{"compound": "glassy InGaZnO4", "system": "O atom (of a hydroxyl; neighbours Ga at 1.91 Å (which has 5 O), In at 2.27 Å (6 O), In at 2.57 Å (6 O); H at 0.982 Å; 0.98 Å from the defect) at interstitial H (charge +1; as a hydroxyl; nearest metals Ga at 2.4 Å, In at 2.5 Å, In at 2.7 Å, In at 2.9 Å and In at 3.0 Å), spectrum broadened by 1 eV, photon energies calibrated using the experimental ZnO peak", "method": "r2SCAN with a full core hole", "remark": "not checked against measurements; a learned potential made the glass", "peak cross-section of the O K-edge absorption (1st of 4 peaks) [Mb]": 1.06, "peak cross-section of the O K-edge absorption (2nd of 4 peaks) [Mb]": 1.07, "peak cross-section of the O K-edge absorption (3rd of 4 peaks) [Mb]": 0.63, "peak cross-section of the O K-edge absorption (4th of 4 peaks) [Mb]": 0.63}